DFT results

a-InGaZnO₄, In atom (with a share of the trapped electrons; neighbours O at 2.18, 2.18, 2.27 and 2.27 Å; H at 2.28 Å; nearest metal Zn at 2.86 Å; 1.87 Å from the defect) at an O vacancy holding one H (charge -1; as H on metal; the missing O was bonded to 1 In, 1 Ga and 1 Zn; nearest metals In at 1.9 Å, Ga at 2.1 Å, Zn at 2.1 Å, Ga at 2.8 Å and Ga at 3.2 Å) / LAK on r2SCAN geometries (remark: such values missed their lab check, which had only other elements; a learned potential made the glass; it may ionize in a larger cell; metals trap two of the electrons, and in HSE06 such forms are almost never as stable as charge +1) / quadrupole coupling C_Q of ¹¹⁵In: 230 MHz / field-gradient asymmetry η: 0.35
amorphous indium gallium zinc oxide with an atomic ratio of In:Ga:Zn = 3:1:2, In atom (bonded to 6 O at 2.06 to 2.57 Å), quenched, defect-free, sample ID 7 / DFT (r2SCAN) (remark: such values missed their lab check, which had only other elements; a learned potential made the glass) / quadrupole coupling C_Q of ¹¹⁵In: -346 MHz / field-gradient asymmetry η: 0.39
amorphous indium zinc oxide with an atomic In:Zn ratio of 1:1, In atom (neighbours O at 2.08, 2.09, 2.11, 2.13 and 2.16 Å; nearest metal Zn at 3.12 Å; 2.65 Å from the defect) at interstitial H (charge +1; as a hydroxyl; nearest metals Zn at 2.4 Å, In at 2.5 Å, Zn at 2.6 Å, In at 2.7 Å and Zn at 2.7 Å) / LAK on r2SCAN geometries (remark: such values missed their lab check, which had only other elements; a learned potential made the glass; includes a lasting rearrangement of the glass) / quadrupole coupling C_Q of ¹¹⁵In: 207 MHz / field-gradient asymmetry η: 0.71
amorphous indium zinc oxide with an atomic In:Zn ratio of 5:1, In atom (bonded to 5 O; to 6 O without the defect; 2.45 Å from the defect) at an O vacancy (charge 0; the missing O was bonded to 3 In; nearest metals In at 1.9 Å, In at 2.5 Å, In at 2.5 Å, In at 3.1 Å and In at 3.3 Å) / HSE06 on r2SCAN geometries (remark: such values missed their lab check, which had only other elements; a learned potential made the glass; it may ionize in a larger cell) / quadrupole coupling C_Q of ¹¹⁵In: -250 MHz
amorphous In-Zn oxide (In:Zn = 1:5), In atom (bonded to 5 O; to 6 O without the defect; 2.58 Å from the defect) at an O vacancy (charge +2; the missing O was bonded to 3 In and 2 Zn; nearest metals In at 2.5 Å, In at 2.5 Å, Zn at 2.5 Å, In at 2.6 Å and Zn at 2.7 Å) / DFT (r2SCAN) (remark: such values missed their lab check, which had only other elements; a learned potential made the glass) / quadrupole coupling C_Q of ¹¹⁵In: 150 MHz / field-gradient asymmetry η: 0.55
amorphous indium gallium oxide with an atomic In:Ga ratio of 1:2, In atom (with a share of the trapped electrons; neighbours O at 2.02, 2.08 and 2.51 Å; nearest metal In at 2.72 Å; 2.62 Å from the defect) at an O vacancy holding one H (charge -1; as H on metal; the missing O was bonded to 2 In and 2 Ga; nearest metals Ga at 1.9 Å, Ga at 2.4 Å, In at 2.5 Å, In at 2.6 Å and In at 2.7 Å) / DFT (r2SCAN) (remark: such values missed their lab check, which had only other elements; a learned potential made the glass; metals trap two of the electrons, and in HSE06 such forms are almost never as stable as charge +1) / quadrupole coupling C_Q of ¹¹⁵In: 489 MHz / field-gradient asymmetry η: 0.56
amorphous In-Ga-Zn oxide (In:Ga:Zn = 4:2:3), In atom (bonded to 5 O; 3.63 Å from the defect) at interstitial H (charge +1; as a hydroxyl; nearest metals Zn at 2.4 Å, Zn at 2.5 Å, Zn at 2.6 Å, In at 2.8 Å and In at 3.6 Å) / HSE06 on r2SCAN geometries (remark: such values missed their lab check, which had only other elements; a learned potential made the glass; includes a lasting rearrangement of the glass) / quadrupole coupling C_Q of ¹¹⁵In: -134 MHz
amorphous In-Ga-Zn oxide (In:Ga:Zn = 3:1:1), In atom (bonded to 5 O at 2.08 to 2.25 Å), defect-free, quenched sample 4 / r2SCAN with semicore states (remark: such values missed their lab check, which had only other elements; a learned potential made the glass) / quadrupole coupling C_Q of ¹¹⁵In: 336 MHz
amorphous indium gallium oxide with an atomic In:Ga ratio of 3:1, In atom (bonded to 6 O at 2.10 to 2.41 Å) (the lower in coupling of 2 such), quenched, defect-free, sample ID 4 / HSE06 on r2SCAN geometries (remark: such values missed their lab check, which had only other elements; a learned potential made the glass) / quadrupole coupling C_Q of ¹¹⁵In: -145 MHz
amorphous indium gallium zinc oxide with an atomic ratio of In:Ga:Zn = 5:1:6, In atom (neighbours O at 2.13, 2.19, 2.23, 2.26 and 2.32 Å; H at 1.87 Å; nearest metal In at 3.29 Å; 1.87 Å from the defect) at interstitial H (charge -1; as H on metal; nearest metals In at 1.9 Å, In at 1.9 Å, In at 2.8 Å, Zn at 3.0 Å and Zn at 3.2 Å) / HSE06 on r2SCAN geometries (remark: such values missed their lab check, which had only other elements; a learned potential made the glass; usually not the lowest form at this charge; the sign means little, as η is near 1) / quadrupole coupling C_Q of ¹¹⁵In: 172 MHz / field-gradient asymmetry η: 0.92
amorphous indium zinc oxide with an atomic In:Zn ratio of 1:3, In atom (bonded to 5 O and 1 H; to 6 O without the defect; 1.95 Å from the defect) at an O vacancy holding one H (charge +1; as H on metal; the missing O was bonded to 2 In and 1 Zn; nearest metals Zn at 1.8 Å, In at 2.1 Å, Zn at 2.7 Å, In at 2.7 Å and Zn at 2.9 Å) / DFT (r2SCAN) (remark: such values missed their lab check, which had only other elements; a learned potential made the glass; includes a lasting rearrangement of the glass) / quadrupole coupling C_Q of ¹¹⁵In: 65 MHz / field-gradient asymmetry η: 0.35
a-In₂O₃, In atom (bonded to 6 O; to 5 O without the defect; 3.10 Å from the defect) at interstitial H (charge -1; as H on metal; nearest metals In at 1.7 Å, In at 2.0 Å, In at 3.0 Å, In at 3.1 Å and In at 3.1 Å) / LAK on r2SCAN geometries (remark: such values missed their lab check, which had only other elements; a learned potential made the glass; usually not the lowest form at this charge; includes a lasting rearrangement of the glass) / quadrupole coupling C_Q of ¹¹⁵In: 345 MHz
amorphous In-Ga-Zn oxide (In:Ga:Zn = 5:1:3), In atom (bonded to 6 O; 3.82 Å from the defect) at an O vacancy holding one H (charge +1; as H on metal; the missing O was bonded to 3 In and 1 Zn; nearest metals In at 1.9 Å, In at 2.5 Å, In at 2.5 Å, Zn at 2.6 Å and In at 3.3 Å) / HSE06 on r2SCAN geometries (remark: such values missed their lab check, which had only other elements; a learned potential made the glass; includes a lasting rearrangement of the glass) / quadrupole coupling C_Q of ¹¹⁵In: 110 MHz
amorphous indium gallium zinc oxide with an atomic ratio of In:Ga:Zn = 4:1:1, In atom (bonded to 6 O at 2.15 to 2.25 Å), quenched, defect-free, sample ID 4 / DFT (r2SCAN) (remark: such values missed their lab check, which had only other elements; a learned potential made the glass) / quadrupole coupling C_Q of ¹¹⁵In: -143 MHz / field-gradient asymmetry η: 0.32
amorphous indium gallium zinc oxide with an atomic ratio of In:Ga:Zn = 10:1:1, In atom (bonded to 6 O; 3.57 Å from the defect) at an O vacancy (charge 0; the missing O was bonded to 2 In and 1 Ga; nearest metals Ga at 1.8 Å, In at 2.1 Å, In at 2.6 Å, In at 3.1 Å and In at 3.2 Å) / LAK on r2SCAN geometries (remark: such values missed their lab check, which had only other elements; a learned potential made the glass; it may ionize in a larger cell) / quadrupole coupling C_Q of ¹¹⁵In: -202 MHz
amorphous indium gallium oxide with an atomic In:Ga ratio of 2:1, In atom (bonded to 6 O at 2.12 to 2.24 Å), quenched, defect-free, sample ID 2 / LAK on r2SCAN geometries (remark: such values missed their lab check, which had only other elements; a learned potential made the glass; the sign means little, as η is near 1) / quadrupole coupling C_Q of ¹¹⁵In: 135 MHz
amorphous In-Ga-Zn oxide (In:Ga:Zn = 1:3:2), In atom (bonded to 6 O; 2.68 Å from the defect) at interstitial H (charge +1; as a hydroxyl; nearest metals Zn at 2.5 Å, In at 2.7 Å, Zn at 2.8 Å, Ga at 3.0 Å and Zn at 3.0 Å) / HSE06 on r2SCAN geometries (remark: such values missed their lab check, which had only other elements; a learned potential made the glass) / quadrupole coupling C_Q of ¹¹⁵In: 315 MHz
amorphous indium gallium zinc oxide with an atomic ratio of In:Ga:Zn = 2:1:1, In atom (bonded to 6 O at 2.10 to 2.21 Å), quenched, defect-free, sample ID 7 / LAK on r2SCAN geometries (remark: such values missed their lab check, which had only other elements; a learned potential made the glass) / quadrupole coupling C_Q of ¹¹⁵In: 100 MHz
amorphous In-Ga oxide (In:Ga = 1:1), In atom (bonded to 5 O; 2.52 Å from the defect) at an O vacancy holding one H (charge +1; as H on metal; the missing O was bonded to 3 In; nearest metals In at 2.0 Å, In at 2.2 Å, In at 2.5 Å, Ga at 3.4 Å and In at 3.4 Å) / LAK on r2SCAN geometries (remark: such values missed their lab check, which had only other elements; a learned potential made the glass) / quadrupole coupling C_Q of ¹¹⁵In: 232 MHz